Computed values

r2SCAN predicts that the barium zinc neptunium oxide Ba<sub>3</sub>Zn<sub>2</sub>NpO<sub>9</sub> (space group P-3m1) has a mean Bader effective charge Q<sub>B</sub> of Ba of 1.60 e, a mean Bader effective charge Q<sub>B</sub> of Zn of 1.40 e, a mean Bader effective charge Q<sub>B</sub> of Np of 2.82 e and a mean Bader effective charge Q<sub>B</sub> of O of -1.16 e.

r2SCAN predicts that Hf3Rh4Si4 (space group Immm) has a mean Bader effective charge Q<sub>B</sub> of Hf of 1.72 e, a mean Bader effective charge Q<sub>B</sub> of Rh of -1.14 e and a mean Bader effective charge Q<sub>B</sub> of Si of -0.15 e.